Computed values

formula, space group, theory, remark, ΔEf [eV per atom]
Ga2Al2GeO8, C2/m, r2SCAN, -, -2.48
CoCu5Sn6, "R-3, no. 148", SevenNet-l3i5 (machine-learned potential), -, -0.03
Ti7Cu3Al4, "P4mm, no. 99", PBE, -, -0.27
Hg2AsCl, "P3m1, no. 156", PBE, -, -0.17
CaLa2BiO6, "R-3, no. 148", PBE, -, -2.43
Ti3Ni20B6, Fm-3m, PBE, -, -0.43
Hf2ZrTiO8, "Pmm2, no. 25", PBE, -, -3.25
ZrSi3C2Ge2, R3m, PET-OMat-S (machine-learned potential), -, 0.11
HfWC, "Pnma, no. 62", PBEsol, -, -0.44
Cs2FeCdC6N6, Fm-3m, MACE-MPA-0 (machine-learned potential), -, -0.22
Ga5ScN6, "Cm, no. 8", vdW-DF-C09, -, -1.00
Ni3Au3Sn2, Pm, PBEsol, doubtful: it includes the strain energy of another functional's geometry, -0.06